Computed values

crystal, symmetry, method, result
Bi2CrS4, C2/m, DFT-r2SCAN, average Bi Bader charge 1.33 e; average Cr Bader charge 1.26 e; average S Bader charge -0.98 e
InTiSbO6, "P-31c, trigonal", DFT-r2SCAN, electric field gradient (EFG) Vzz at indium nuclei 0.118 ×10²¹ V/m²; η of the EFG at In 0.00; modulus of the indium nuclear quadrupole coupling e²Qq/h 2.21 MHz; highest In NQR frequency 0.368 MHz; electric field gradient (EFG) Vzz at titanium nuclei 2.19 ×10²¹ V/m²; η of the EFG at Ti 0.00
Y2AgZnAs2O2, P-4m2, DFT-r2SCAN, average Y Bader charge 2.14 e; average Ag Bader charge -0.02 e; average Zn Bader charge 0.56 e; average As Bader charge -0.98 e; average O Bader charge -1.43 e
BaCaAuZn, "Amm2, orthorhombic", DFT-r2SCAN, modulus of the calcium nuclear quadrupole coupling e²Qq/h 1.93 MHz; highest Ca NQR frequency 0.398 MHz; electric field gradient (EFG) Vzz at zinc nuclei 4.99 ×10²¹ V/m²; η of the EFG at Zn 0.10; modulus of the zinc nuclear quadrupole coupling e²Qq/h 14.7 MHz; highest Zn NQR frequency 4.41 MHz